According to LAK on r2SCAN geometries, an O atom (bonded to 2 In and 2 Zn; 3.51 Å from the defect) at an O vacancy (charge 0; the missing O was bonded to 1 In and 3 Zn; nearest metals Zn at 1.6 Å, In at 1.6 Å, Zn at 2.2 Å, Zn at 2.8 Å and In at 3.3 Å) in amorphous InZnO_x (In/Zn = 1/2) (remark: such values missed their lab check; a learned potential made the glass; it may ionize in a larger cell) has a ¹⁷O quadrupole coupling C_Q (eQV_zz/h) of -2.62 MHz.